Relaxed structures from a DFT study of these cases:
- N on O's site with added H near the interface of amorphous SiO2 on amorphous InGaZnO4
- N on O's site near the interface of amorphous SiO2 on amorphous InGaZnO4

They can include metastable forms and reference structures, such as a clean host or a free molecule. Learned potentials proposed many of the starting structures, and made any amorphous part.

A periodic cell (Ga20HIn20NO149Si35Zn20, charge +5, net moment 1 μB), relaxed in r2SCAN:
246
Lattice="11 0 0 0 11 0 0 0 26.3236" pbc="T T T"
Si 9.314 10.212 0.136
O 4.726 10.313 0.069
O 7.655 10.15 0.253
O 6.69 1.941 0.487
Zn 0.398 5.802 0.514
O 1.576 7.48 0.516
Zn 8.727 2.215 0.637
O 4.596 3.73 0.646
O 9.904 0.64 0.671
O 1.938 10.36 0.694
Ga 6.2 0.218 0.79
O 2.065 2.446 0.793
In 5.349 5.827 0.856
O 9.462 6.084 0.921
O 9.982 9.09 1.12
O 6.439 7.724 1.263
In 0.868 0.879 1.609
Ga 0.827 8.751 1.731
In 8.561 7.628 1.8
Zn 2.881 3.809 2.04
O 0.958 4.727 2.099
O 8.998 3.212 2.245
Zn 5.244 8.917 2.452
O 3.25 8.736 2.601
O 6.027 10.755 2.567
O 4.372 5.53 2.66
Ga 10.657 3.611 2.87
O 0.009 7.538 2.982
O 0.805 10.193 3.06
O 0.45 1.992 3.316
O 5.893 2.817 3.263
Zn 7.804 2.516 3.545
Zn 3.763 7.149 3.62
O 8.22 8.577 3.597
O 3.229 0.678 3.682
Zn 0.747 5.921 3.726
Ga 5.51 4.548 3.773
Ga 2.526 9.958 3.78
O 7.054 5.571 3.869
Zn 7.502 10.3 3.902
O 2.877 3.619 4.026
In 5.195 1.085 4.125
O 8.556 0.854 4.282
O 5.285 8.211 4.362
O 10.389 4.522 4.487
O 2.376 6.366 4.68
In 10.041 8.23 4.71
In 10.634 0.697 4.797
Zn 6.934 7.386 4.803
Ga 2.595 2.06 4.91
In 8.428 4.946 5.326
O 6.254 10.847 5.416
O 4.861 4.735 5.536
O 2.643 9.166 5.463
O 7.317 3.096 5.581
Ga 2.998 4.881 5.602
O 1.504 0.952 5.811
O 8.596 7.013 5.775
O 10.498 9.887 5.798
O 4.245 2.031 6.016
O 0.234 7.036 6.01
Zn 5.021 9.316 6.029
Zn 10.758 3.634 6.318
Ga 2.01 7.54 6.271
In 7.868 1.168 6.481
O 9.944 1.857 6.46
O 1.776 3.732 6.469
Ga 5.725 3.411 6.57
O 3.195 6.279 7.141
O 6.054 7.99 7.147
In 1.906 10.425 7.134
O 9.405 4.806 7.196
Ga 9.989 6.619 7.372
O 4.074 10.236 7.6
O 6.059 1.877 7.733
Zn 5.109 6.367 7.715
Zn 9.965 9.788 7.672
O 8.072 10.486 7.738
Ga 4.422 1.048 7.761
O 6.307 4.744 7.793
O 1.695 8.51 7.942
Ga 7.472 8.734 8.039
Ga 1.913 3.17 8.197
O 9.199 8.063 8.264
Zn 10.181 1.536 8.467
O 0.337 10.907 8.497
O 2.844 1.665 8.598
O 8.333 2.24 8.638
O 0.317 6.061 8.642
O 0.252 3.111 8.926
Ga 7.638 3.995 8.854
In 2.145 6.889 9.185
O 2.62 4.586 9.334
Ga 6.78 1.427 9.548
Ga 10.585 4.696 9.597
O 5.047 0.581 9.736
O 4.179 7.299 9.701
In 4.668 9.459 9.725
N 3.831 4.21 9.794
O 8.793 5.077 9.796
O 6.812 8.87 9.813
Zn 0.889 9.648 10.015
O 6.587 3.24 10.337
H 6.738 7.398 10.312
In 3.158 1.142 10.74
O 2.793 10.111 10.693
O 6.549 6.519 10.807
O 3.586 3.35 10.85
O 1.412 7.961 10.947
O 10.315 10.367 10.919
O 7.585 0.606 11.006
In 8.368 9.629 11.11
O 0.315 4.984 11.293
O 9.759 2.478 11.442
Ga 8.205 5.859 11.389
Ga 4.841 6.915 11.431
Zn 1.704 3.728 11.632
Zn 5.328 3.972 11.711
O 9.156 7.385 11.735
O 1.34 1.755 11.815
Ga 10.619 0.936 11.851
In 7.801 2.48 12.033
O 4.772 8.67 12.007
In 0.286 6.93 12.351
O 8.132 4.513 12.579
O 4.439 5.528 12.564
Zn 10.145 4.007 12.683
In 2.711 9.073 12.726
O 3.631 1.103 12.83
O 5.888 2.596 12.933
O 7.719 9.389 13.118
O 2.335 6.875 13.262
O 2.413 4.092 13.411
O 9.916 0.144 13.459
O 6.005 0.054 13.56
Si 5.03 1.339 13.595
Ga 5.8 9.14 13.565
Si 3.15 5.519 13.712
Zn 8.771 7.882 13.667
O 10.668 8.503 13.704
O 1.413 10.472 13.714
O 10.431 5.625 13.769
In 1.919 1.905 14.006
Zn 7.952 0.102 14.096
O 10.819 2.689 14.063
O 6.343 7.457 14.14
Si 10.909 10.025 14.172
O 8.14 2.101 14.432
O 4.071 9.319 14.476
O 4.751 1.913 15.053
Si 9.604 2.594 15.12
Si 9.797 5.559 15.245
O 8.554 6.664 15.233
In 6.367 3.135 15.341
O 6.426 5.078 15.319
O 3.614 5.569 15.268
Si 6.867 6.587 15.394
O 9.192 4.092 15.613
O 10.441 10.11 15.736
O 1.988 2.066 15.986
Si 4.061 9.735 16.07
O 10.937 5.919 16.279
O 5.487 10.506 16.284
O 9.905 1.619 16.355
O 7.975 10.905 16.41
O 2.787 10.617 16.468
Si 9.605 0.07 16.732
Si 3.63 5.124 16.849
O 6.531 7.317 16.789
O 4.54 3.754 16.959
O 4.144 8.466 17.038
Si 6.562 0.201 17.235
Si 2.422 1.058 17.151
O 6.3 1.861 17.297
O 2.119 4.915 17.387
Si 0.643 5.549 17.673
O 4.435 6.111 17.849
Si 5.236 7.511 17.755
O 3.746 1.491 18.025
Si 4.918 2.567 18.002
O 1.243 0.934 18.237
O 9.911 10.779 18.266
O 0.755 6.991 18.37
O 10.693 4.553 18.53
O 6.537 10.664 18.737
Si 10.916 0.751 19.128
O 5.832 8.14 19.133
O 10.059 2.111 19.333
O 5.375 3.153 19.422
O 2.729 8.062 19.706
Si 10.366 3.617 19.816
Si 1.264 7.386 19.83
Si 5.939 9.616 19.84
O 4.425 9.976 20.284
O 3.124 4.036 20.372
O 0.302 0.093 20.532
O 0.276 8.45 20.535
O 0.671 3.503 20.744
Si 4.693 3.911 20.688
O 9.146 4.212 20.745
O 1.363 6.041 20.712
O 5.237 5.425 20.895
Si 3.425 8.878 20.921
Si 1.802 4.556 21.131
O 6.799 9.741 21.193
Si 0.7 9.779 21.37
O 2.28 9.683 21.724
O 4.156 7.76 21.857
O 4.931 3.066 22.041
Si 5.051 6.447 22.137
Si 8.826 4.044 22.323
O 6.539 6.958 22.471
O 7.495 3.182 22.581
O 6.131 0.888 22.742
O 2.01 4.594 22.724
Si 6.83 10.43 22.681
O 10.932 9.828 22.773
Si 6.095 2.471 22.988
O 10.134 3.417 23.036
O 8.944 8.113 22.997
O 8.412 10.698 22.962
O 8.591 5.473 23.179
Si 7.878 6.965 23.322
O 4.406 5.596 23.399
Si 9.493 9.596 23.402
O 6.185 9.473 23.799
Si 2.951 5.056 23.924
O 5.732 2.818 24.55
Si 10.557 3.408 24.595
O 2.314 6.348 24.699
O 0.732 2.332 24.875
O 2.97 3.738 24.901
O 7.526 7.014 24.934
O 2.862 9.089 25.036
O 9.725 9.746 24.995
O 2.992 0.949 25.181
O 10.865 4.907 25.178
O 9.123 3.118 25.358
Si 2.248 2.395 25.475
In 8.663 5.24 25.558
In 6.089 8.548 25.561
Si 2.744 7.578 25.653
Si 3.12 10.473 25.881
Si 5.877 3.217 26.107
O 4.313 7.278 26.089
O 6.807 4.579 26.285

A periodic cell (Ga20HIn20NO149Si35Zn20, charge +5, net moment 1 μB), relaxed in r2SCAN:
246
Lattice="11 0 0 0 11 0 0 0 26.3236" pbc="T T T"
Si 9.372 10.071 0.114
O 7.706 9.977 0.255
O 4.634 10.163 0.266
O 6.738 1.798 0.382
Zn 0.558 5.619 0.385
Zn 8.768 2.094 0.514
O 1.624 7.327 0.528
O 9.919 0.524 0.614
O 1.961 2.34 0.629
O 4.628 3.618 0.587
Ga 6.242 0.084 0.717
O 1.899 10.237 0.701
In 5.426 5.658 0.898
O 9.649 5.834 0.86
O 10.103 8.981 1.083
O 6.711 7.341 1.267
In 0.855 0.798 1.588
In 8.852 7.436 1.724
Ga 0.929 8.61 1.82
Zn 2.865 3.632 1.859
O 9.044 3.156 2.09
O 1.054 4.668 2.115
Zn 4.389 9.545 2.462
O 6.029 10.749 2.483
O 4.196 5.498 2.569
Ga 10.668 3.586 2.768
O 2.603 8.55 2.772
O 10.853 7.43 3.039
O 5.923 2.75 3.063
O 0.545 10.238 3.108
O 3.429 0.104 3.286
O 0.498 2.011 3.265
Zn 7.763 2.428 3.288
O 8.11 8.433 3.445
Zn 6.482 7.274 3.47
Zn 3.524 7.039 3.598
O 3.364 3.084 3.662
Ga 5.134 4.309 3.682
O 6.805 5.394 3.667
Zn 7.449 10.222 3.704
Zn 0.763 5.862 3.758
O 8.555 0.801 4.041
In 5.045 1.142 3.983
Ga 2.166 10.026 4.018
O 5 8.31 4.073
O 10.32 4.474 4.41
In 10.594 0.603 4.632
In 9.738 8.129 4.732
O 2.332 6.176 4.904
Ga 2.537 2.268 5.064
In 8.3 4.779 5.051
O 6.272 10.865 5.227
O 1.664 0.665 5.409
O 7.209 3.011 5.44
O 4.785 4.777 5.47
O 2.397 9.082 5.557
O 9.988 9.892 5.738
O 8.371 6.742 5.825
Zn 5.122 9.323 5.828
O 4.249 1.908 5.922
O 10.986 7 6
In 7.863 1.073 6.148
Zn 10.772 3.603 6.245
Ga 1.737 7.527 6.246
O 9.959 1.804 6.302
O 1.791 3.55 6.305
Ga 3.111 5.013 6.27
Ga 5.587 3.398 6.547
Zn 6.545 6.471 6.658
O 9.277 4.611 7.124
O 6.162 8.22 7.079
In 2.077 10.525 7.189
Ga 9.74 6.472 7.322
O 2.776 6.45 7.43
O 4.17 10.167 7.385
O 6.541 4.79 7.481
O 6.173 1.843 7.59
Zn 10.337 9.504 7.6
Ga 4.566 0.927 7.662
O 3.907 3.939 7.791
O 1.267 8.642 7.909
O 7.87 10.757 7.879
Ga 7.483 8.949 8.089
O 9.122 8.083 8.16
Zn 10.314 1.587 8.28
Ga 2.301 3.086 8.324
O 2.829 1.302 8.407
O 0.355 10.974 8.421
Ga 7.907 4.022 8.48
O 0.057 5.938 8.598
O 8.562 2.281 8.762
O 0.508 3.153 8.821
Ga 7.121 1.022 9.112
In 1.669 7.008 9.137
O 4.83 7.235 9.325
Zn 4.839 4.065 9.538
N 4.084 6.377 9.489
O 5.164 0.633 9.652
Ga 10.634 4.529 9.713
O 6.569 3.535 9.829
O 8.831 5.023 9.84
O 6.921 9.025 9.877
Zn 0.926 9.836 9.996
O 3.12 3.352 10.215
In 4.996 9.645 10.251
In 3.212 1.262 10.677
O 1.282 8.075 10.815
O 2.952 10.149 10.811
O 7.672 0.628 10.867
O 10.356 10.456 10.929
O 6.339 6.454 11.205
In 8.446 9.659 11.194
In 7.803 2.729 11.267
O 0.482 5.07 11.306
Ga 8.066 5.986 11.257
O 9.861 2.687 11.354
Zn 1.912 3.806 11.649
Ga 10.604 1.074 11.775
O 1.358 1.73 11.822
O 9.074 7.494 11.759
In 0.26 7.086 12.322
O 4.894 8.712 12.261
O 6.136 2.584 12.522
O 8.193 4.571 12.515
Zn 10.23 4.086 12.724
Ga 5.438 6.861 12.686
O 3.761 1.161 12.783
In 2.821 9.368 12.857
O 4.762 5.248 13.18
O 2.229 7.386 13.242
O 7.635 9.624 13.257
O 9.924 0.312 13.41
Si 5.122 1.722 13.442
O 2.526 3.81 13.465
O 10.596 8.679 13.645
O 10.438 5.781 13.746
Zn 8.738 8.061 13.691
Ga 5.806 9.519 13.818
O 1.402 10.613 13.82
O 5.946 0.433 13.995
In 1.823 1.812 13.999
Zn 7.965 0.434 14.066
O 10.878 2.824 14.145
In 6.894 3.922 14.055
Si 3.849 4.373 14.207
H 2.287 7.145 14.179
Si 10.86 10.179 14.163
O 6.313 7.564 14.255
O 8.233 2.309 14.407
O 4.776 2.979 14.511
O 4.093 9.417 14.64
Si 9.628 2.736 15.173
Si 9.877 5.721 15.253
O 8.596 6.827 15.265
O 6.49 5.197 15.519
O 3.518 5.28 15.499
O 9.232 4.273 15.585
Si 6.934 6.707 15.561
O 10.406 10.235 15.714
O 2.351 1.982 15.924
O 0.052 6.027 16.261
Si 4.053 9.709 16.274
O 9.898 1.723 16.383
O 5.49 10.434 16.469
O 7.987 10.93 16.493
O 2.743 10.522 16.678
Si 9.595 0.167 16.765
O 6.564 7.449 16.915
Si 3.607 5.01 17.12
O 4.113 8.354 17.116
Si 2.513 1.055 17.224
O 4.407 3.636 17.207
Si 6.603 0.173 17.378
O 6.303 1.759 17.44
O 2.079 4.992 17.653
Si 0.596 5.636 17.739
Si 5.236 7.475 17.889
O 4.52 6.042 17.973
Si 4.992 2.465 18.119
O 1.23 1.151 18.181
O 3.815 1.358 18.159
O 9.997 10.828 18.267
O 0.638 7.083 18.43
O 10.564 4.625 18.469
O 6.648 10.538 18.855
Si 10.97 0.831 19.126
O 10.045 2.142 19.346
O 5.804 8.075 19.276
O 5.437 3.065 19.545
O 2.701 8.116 19.725
Si 10.326 3.67 19.768
Si 1.228 7.456 19.869
Si 5.966 9.56 19.963
O 3.167 4.116 20.365
O 4.447 9.96 20.362
O 0.453 0.16 20.494
O 0.679 3.595 20.632
O 0.255 8.522 20.581
Si 4.719 3.887 20.731
O 9.096 4.228 20.689
O 1.365 6.104 20.731
O 5.337 5.374 20.954
Si 3.429 8.862 20.973
Si 1.818 4.608 21.096
O 6.774 9.608 21.351
Si 0.727 9.848 21.389
O 2.29 9.663 21.797
O 4.149 7.694 21.862
O 4.854 3.017 22.086
Si 5.078 6.406 22.175
Si 8.787 3.971 22.253
O 7.451 3.111 22.501
O 6.535 6.959 22.583
O 6.079 0.807 22.728
O 2.002 4.584 22.694
O 10.881 9.952 22.739
Si 6.775 10.35 22.815
O 10.11 3.304 22.899
O 8.984 8.064 22.923
Si 6.062 2.394 22.955
O 8.603 5.39 23.125
O 8.351 10.639 23.098
Si 7.95 6.898 23.307
O 4.422 5.521 23.403
Si 9.491 9.549 23.394
Si 2.985 4.92 23.905
O 6.125 9.477 24.008
Si 10.584 3.25 24.444
O 5.737 2.726 24.513
O 0.751 2.144 24.644
O 3.002 3.536 24.781
O 2.394 6.151 24.803
O 7.704 6.929 24.935
O 9.775 9.577 24.982
O 2.996 0.764 25.134
O 10.945 4.715 25.069
O 2.881 8.929 25.062
O 9.155 2.969 25.222
Si 2.227 2.215 25.33
In 8.735 5.084 25.521
Si 2.819 7.425 25.708
In 6.238 8.34 25.673
Si 3.088 10.321 25.895
Si 5.917 3.099 26.06
O 6.869 4.436 26.235
O 4.397 7.182 26.165

A periodic cell (Ga20HIn20NO149Si35Zn20, charge +5, net moment 1 μB), relaxed in r2SCAN:
246
Lattice="11 0 0 0 11 0 0 0 26.3236" pbc="T T T"
Si 9.313 10.226 0.127
O 4.708 10.331 0.062
O 7.652 10.159 0.239
O 6.69 1.962 0.529
Zn 0.385 5.839 0.501
O 1.557 7.509 0.511
O 9.892 0.662 0.66
Zn 8.736 2.243 0.659
O 4.578 3.745 0.674
O 1.928 10.372 0.705
Ga 6.195 0.226 0.773
O 2.062 2.468 0.796
In 5.306 5.847 0.866
O 9.454 6.13 0.913
O 9.974 9.113 1.128
O 6.384 7.753 1.254
In 0.855 0.906 1.587
Ga 0.84 8.783 1.747
In 8.505 7.659 1.76
Zn 2.868 3.82 2.068
O 0.97 4.773 2.083
O 9.01 3.337 2.217
Zn 5.185 8.947 2.464
O 6.008 10.764 2.545
O 3.18 8.764 2.644
O 4.321 5.574 2.671
Ga 10.68 3.658 2.871
O 0.044 7.581 3.007
O 0.762 10.249 3.082
O 5.848 2.86 3.248
O 0.435 2.028 3.268
Zn 7.761 2.594 3.439
O 8.18 8.565 3.569
O 3.233 0.691 3.715
Zn 0.797 5.96 3.702
Zn 3.716 7.184 3.671
Ga 5.489 4.598 3.759
O 7.034 5.63 3.798
Ga 2.474 10.001 3.834
Zn 7.568 10.335 3.796
O 8.552 0.947 4.115
In 5.201 1.099 4.111
O 2.82 3.635 4.054
O 5.249 8.25 4.38
O 10.474 4.552 4.519
In 10.632 0.719 4.723
In 10.016 8.268 4.692
O 2.352 6.39 4.753
Zn 6.914 7.414 4.817
Ga 2.605 2.081 4.979
In 8.487 4.966 5.164
O 6.348 10.862 5.345
O 7.35 3.168 5.516
O 4.862 4.773 5.517
O 2.467 9.175 5.492
Ga 3 4.89 5.629
O 8.607 6.99 5.744
O 9.963 10.022 5.726
O 1.482 0.903 5.766
O 4.271 2.058 5.998
Zn 5.1 9.384 6.02
O 0.194 7.185 6.08
In 7.913 1.16 6.295
O 9.937 1.902 6.371
Zn 10.847 3.652 6.424
Ga 1.989 7.559 6.37
Ga 5.746 3.427 6.514
O 1.87 3.734 6.572
O 6.103 8.025 7.107
O 9.295 4.809 7.153
O 3.191 6.276 7.189
In 1.99 10.468 7.188
Ga 9.919 6.683 7.371
O 4.103 10.306 7.478
O 6.172 1.851 7.579
Zn 9.928 9.863 7.656
Ga 4.492 1.096 7.797
O 6.302 4.747 7.779
Zn 5.114 6.448 7.752
O 7.897 10.662 7.93
O 1.775 8.538 8.082
Ga 7.408 8.787 8.139
O 9.149 8.174 8.226
Zn 10.283 1.595 8.382
Ga 2.083 3.401 8.402
Ga 7.939 4.072 8.403
O 0.334 10.932 8.416
O 8.44 2.287 8.621
O 0.222 6.156 8.639
O 2.943 1.778 8.66
O 0.262 3.236 8.751
Ga 7.072 1.001 9.184
In 2.18 6.763 9.247
O 5.187 0.512 9.596
Ga 10.636 4.741 9.634
H 5.039 4.458 9.717
O 2.557 4.668 9.657
O 8.799 5.034 9.727
O 4.272 7.294 9.656
In 4.708 9.451 9.784
O 6.812 8.889 9.878
Zn 0.988 9.577 9.959
O 6.431 3.109 10.058
N 5.169 3.504 10.059
O 2.845 10.16 10.682
In 3.271 1.183 10.787
O 7.701 0.561 10.871
O 10.422 10.335 10.867
O 4.347 3.081 10.953
O 1.494 7.917 11.001
In 8.461 9.552 11.087
O 6.346 5.886 11.175
Ga 8.154 5.869 11.239
O 0.264 5.029 11.341
O 9.771 2.467 11.403
Zn 1.998 4.023 11.423
Ga 4.918 6.93 11.393
Ga 10.719 0.957 11.746
O 1.416 1.905 11.728
O 9.066 7.392 11.694
In 7.749 2.472 11.756
O 4.793 8.69 11.993
In 0.224 6.957 12.376
O 8.146 4.463 12.463
Zn 10.164 3.981 12.652
In 2.709 9.023 12.725
O 4.341 5.818 12.798
O 3.68 1.274 12.897
O 6.036 2.766 12.929
Zn 6.083 4.782 12.916
O 7.711 9.455 13.072
O 2.358 4.237 13.328
O 9.973 0.212 13.364
O 6.034 0.204 13.468
O 2.139 6.987 13.477
Ga 5.814 9.274 13.514
Si 5.12 1.546 13.585
O 1.41 10.402 13.636
Zn 8.661 7.878 13.679
O 10.526 8.533 13.653
O 10.288 5.649 13.765
Si 3.039 5.66 13.811
Zn 8.003 0.204 13.905
In 1.947 2.131 13.915
O 10.844 2.781 14.101
Si 10.895 10.043 14.095
O 6.423 7.615 14.243
O 4.125 9.407 14.44
O 8.201 2.068 14.506
O 6.419 5.084 14.908
O 4.899 2.087 15.067
Si 9.643 2.597 15.151
Si 9.754 5.546 15.267
O 8.52 6.654 15.345
O 3.492 5.573 15.376
Si 6.844 6.581 15.394
In 6.59 3.139 15.489
O 9.105 4.08 15.65
O 10.426 10.15 15.66
O 2.077 2.114 15.906
Si 4.118 9.805 16.034
O 10.952 5.822 16.261
O 5.525 10.606 16.265
O 9.988 1.642 16.388
O 2.831 10.652 16.469
O 8.017 10.943 16.506
Si 9.65 0.084 16.723
Si 3.544 5.122 16.946
O 6.413 6.966 16.879
O 4.239 8.501 16.953
Si 2.466 1.12 17.092
O 4.634 3.877 17.052
Si 6.597 0.243 17.264
O 6.364 1.922 17.363
O 2.054 4.782 17.478
Si 0.598 5.489 17.696
Si 5.155 7.478 17.79
O 3.785 1.552 17.978
Si 4.955 2.619 18.037
O 4.19 6.196 17.973
O 1.289 1.043 18.189
O 10.032 10.752 18.235
O 0.739 6.953 18.35
O 10.593 4.552 18.551
O 6.492 10.694 18.759
Si 10.989 0.766 19.094
O 5.81 8.157 19.115
O 10.068 2.081 19.347
O 5.382 3.128 19.494
O 2.696 8.095 19.678
Si 10.324 3.594 19.834
Si 1.244 7.39 19.802
Si 5.902 9.628 19.843
O 4.39 9.979 20.294
O 3.111 4.028 20.394
O 0.409 0.1 20.485
O 0.249 8.451 20.506
O 0.643 3.529 20.747
Si 4.675 3.899 20.734
O 1.371 6.058 20.702
O 9.094 4.165 20.761
O 5.237 5.408 20.919
Si 3.396 8.87 20.918
Si 1.785 4.569 21.131
O 6.765 9.744 21.197
Si 0.69 9.775 21.347
O 4.139 7.742 21.828
O 2.253 9.632 21.76
O 4.888 3.073 22.102
Si 5.04 6.446 22.144
Si 8.79 4.03 22.345
O 6.523 6.969 22.48
O 7.46 3.174 22.626
O 1.984 4.611 22.727
O 10.875 9.867 22.719
Si 6.782 10.426 22.688
O 6.085 0.885 22.761
Si 6.06 2.465 23.029
O 10.11 3.414 23.046
O 8.928 8.115 23.008
O 8.358 10.694 22.994
O 8.566 5.471 23.184
Si 7.862 6.966 23.331
O 4.385 5.614 23.412
Si 9.466 9.607 23.399
O 6.121 9.465 23.792
Si 2.926 5.077 23.925
O 5.709 2.799 24.596
Si 10.537 3.423 24.604
O 2.278 6.372 24.687
O 0.717 2.353 24.888
O 2.955 3.764 24.907
O 7.507 7.022 24.942
O 2.838 9.112 25.031
O 9.739 9.762 24.988
O 2.968 0.967 25.184
O 10.842 4.924 25.18
O 9.103 3.133 25.367
Si 2.235 2.419 25.48
In 8.642 5.25 25.576
Si 2.713 7.599 25.642
In 6.047 8.549 25.553
Si 3.102 10.491 25.879
Si 5.864 3.23 26.143
O 4.278 7.287 26.077
O 6.783 4.601 26.306

A periodic cell (Ga20HIn20NO149Si35Zn20, charge +4), relaxed in r2SCAN:
246
Lattice="11 0 0 0 11 0 0 0 26.3236" pbc="T T T"
Si 9.333 10.226 0.143
O 4.717 10.336 0.068
O 7.667 10.163 0.257
O 6.694 1.964 0.518
Zn 0.382 5.862 0.525
O 1.573 7.512 0.515
O 9.906 0.672 0.654
Zn 8.74 2.243 0.673
O 4.582 3.756 0.665
O 1.94 10.39 0.714
Ga 6.205 0.231 0.79
O 2.071 2.484 0.804
In 5.312 5.851 0.887
O 9.453 6.151 0.925
O 10.005 9.124 1.141
O 6.383 7.762 1.261
In 0.863 0.92 1.602
In 8.521 7.69 1.775
Ga 0.925 8.789 1.803
Zn 2.846 3.835 2.094
O 0.95 4.787 2.096
O 8.987 3.355 2.216
Zn 5.148 8.965 2.473
O 5.992 10.765 2.551
O 4.304 5.583 2.677
O 3.088 8.781 2.665
Ga 10.65 3.679 2.886
O 0.054 7.6 3.028
O 0.757 10.282 3.105
O 5.829 2.873 3.236
O 0.414 2.051 3.261
Zn 7.748 2.616 3.461
O 8.166 8.567 3.583
O 3.239 0.724 3.698
Zn 0.77 5.963 3.734
Zn 3.681 7.196 3.675
Ga 5.472 4.604 3.777
O 7.013 5.64 3.831
Zn 7.558 10.339 3.811
Ga 2.457 10.055 3.895
O 8.539 0.954 4.103
In 5.201 1.121 4.137
O 2.807 3.655 4.062
O 5.218 8.259 4.355
O 10.443 4.578 4.528
In 10.621 0.719 4.709
In 10.001 8.268 4.713
O 2.33 6.404 4.768
Zn 6.886 7.423 4.847
Ga 2.596 2.107 5.005
In 8.453 4.973 5.227
O 6.339 10.853 5.341
O 7.337 3.161 5.494
O 4.846 4.771 5.532
O 2.508 9.198 5.531
O 1.498 0.853 5.716
Ga 2.988 4.911 5.653
O 9.915 10.035 5.718
O 8.599 7.003 5.761
O 4.259 2.067 6.005
Zn 5.07 9.391 6.014
O 0.188 7.218 6.117
In 7.928 1.158 6.314
O 9.959 1.912 6.338
Ga 1.986 7.592 6.394
Ga 5.748 3.432 6.534
Zn 10.83 3.674 6.457
O 1.874 3.709 6.56
O 6.1 8.01 7.059
O 9.294 4.817 7.187
O 3.183 6.289 7.189
In 2.02 10.524 7.243
Ga 9.906 6.681 7.4
O 6.189 1.829 7.526
O 4.132 10.311 7.501
O 6.359 4.786 7.722
Zn 9.899 9.864 7.652
Ga 4.502 1.124 7.835
Zn 5.121 6.43 7.769
O 7.89 10.655 7.936
O 1.797 8.563 8.11
Ga 7.385 8.796 8.11
O 9.127 8.174 8.243
Zn 10.304 1.586 8.36
Ga 2.102 3.351 8.395
O 0.313 10.919 8.403
Ga 7.887 4.027 8.495
O 2.84 1.657 8.586
O 8.477 2.253 8.551
O 0.269 3.232 8.728
O 0.209 6.172 8.673
Ga 7.042 1.087 9.213
In 2.179 6.757 9.244
O 5.186 0.513 9.596
O 2.537 4.66 9.613
Ga 10.665 4.723 9.648
O 4.272 7.294 9.634
N 5.042 3.364 9.771
H 5.124 4.381 9.811
O 8.821 4.986 9.768
In 4.688 9.461 9.751
O 6.492 3.019 9.943
O 6.782 8.86 9.851
Zn 0.994 9.573 9.958
O 2.845 10.177 10.686
In 3.298 1.207 10.797
O 7.706 0.561 10.88
O 4.329 3.047 10.918
O 10.418 10.321 10.853
O 1.505 7.912 11.008
In 8.45 9.541 11.018
O 6.338 5.856 11.143
Ga 8.15 5.854 11.252
O 9.747 2.462 11.401
Zn 2.125 4.028 11.408
O 0.319 5.001 11.35
Ga 4.931 6.931 11.362
Ga 10.708 0.953 11.722
O 1.403 1.875 11.742
In 7.701 2.532 11.681
O 9.07 7.376 11.679
O 4.789 8.683 11.979
In 0.226 6.937 12.368
O 8.136 4.469 12.493
Zn 10.18 3.959 12.634
In 2.711 9.019 12.709
O 4.335 5.842 12.789
O 3.669 1.261 12.937
Zn 6.027 4.751 12.873
O 6.049 2.755 12.981
O 7.701 9.448 13.004
O 9.992 0.2 13.349
O 2.382 4.235 13.331
O 6.028 0.195 13.464
O 2.13 6.989 13.486
Ga 5.817 9.272 13.488
Si 5.111 1.533 13.609
Zn 8.644 7.88 13.649
O 10.51 8.512 13.649
Zn 8.012 0.231 13.744
O 1.414 10.363 13.657
O 10.3 5.622 13.76
Si 3.039 5.669 13.808
In 1.933 2.125 13.904
O 10.847 2.774 14.108
Si 10.891 10.021 14.09
O 6.449 7.622 14.226
O 4.139 9.402 14.437
O 8.218 2.024 14.518
O 6.395 5.083 14.892
O 4.912 2.062 15.101
Si 9.649 2.572 15.153
Si 9.746 5.523 15.253
O 8.517 6.631 15.331
In 6.617 3.13 15.432
O 3.491 5.593 15.377
Si 6.843 6.572 15.373
O 9.094 4.057 15.643
O 10.412 10.136 15.652
O 2.083 2.124 15.901
Si 4.129 9.811 16.025
O 10.934 5.803 16.263
O 5.538 10.6 16.281
O 10.007 1.629 16.398
O 2.844 10.663 16.461
O 8.028 10.933 16.572
Si 9.656 0.071 16.727
Si 3.547 5.134 16.942
O 6.409 6.975 16.857
O 4.629 3.891 17.048
O 4.229 8.507 16.951
Si 2.484 1.132 17.081
Si 6.601 0.255 17.278
O 6.379 1.935 17.359
O 2.056 4.799 17.48
Si 0.591 5.484 17.692
Si 5.158 7.487 17.774
O 3.803 1.561 17.97
Si 4.971 2.631 18.015
O 4.195 6.206 17.974
O 1.319 1.059 18.196
O 10.081 10.733 18.231
O 0.713 6.949 18.352
O 10.603 4.536 18.557
O 6.465 10.726 18.782
Si 0.019 0.758 19.088
O 5.813 8.171 19.101
O 10.085 2.063 19.357
O 5.389 3.137 19.48
O 2.679 8.086 19.68
Si 10.339 3.578 19.839
Si 1.225 7.384 19.802
Si 5.889 9.637 19.843
O 4.373 9.969 20.3
O 3.124 4.048 20.397
O 0.443 0.093 20.482
O 0.235 8.446 20.515
Si 4.689 3.901 20.724
O 1.353 6.052 20.703
O 0.659 3.517 20.752
O 9.109 4.151 20.767
O 5.263 5.405 20.919
Si 3.387 8.853 20.919
Si 1.79 4.571 21.133
O 6.747 9.742 21.204
Si 0.689 9.768 21.352
O 4.14 7.725 21.819
O 2.247 9.602 21.777
O 4.902 3.07 22.09
Si 5.052 6.44 22.143
Si 8.801 4.027 22.35
O 6.529 6.975 22.485
O 7.473 3.164 22.627
O 1.991 4.618 22.727
O 10.868 9.878 22.718
Si 6.776 10.422 22.695
O 6.084 0.884 22.771
Si 6.066 2.466 23.03
O 8.935 8.114 23.011
O 8.353 10.689 22.995
O 10.121 3.421 23.058
O 8.569 5.469 23.179
Si 7.869 6.964 23.335
O 4.396 5.607 23.408
Si 9.465 9.608 23.407
O 6.121 9.462 23.803
Si 2.933 5.085 23.926
O 5.714 2.814 24.591
Si 10.544 3.436 24.619
O 2.29 6.39 24.673
O 0.726 2.367 24.897
O 2.959 3.775 24.909
O 7.517 7.022 24.944
O 2.845 9.123 25.04
O 9.737 9.761 24.994
O 2.978 0.98 25.191
O 10.847 4.938 25.193
O 9.111 3.142 25.379
Si 2.244 2.432 25.492
In 8.648 5.256 25.598
Si 2.723 7.606 25.645
In 6.06 8.552 25.571
Si 3.111 10.503 25.889
Si 5.868 3.238 26.143
O 4.286 7.288 26.079
O 6.787 4.608 26.307
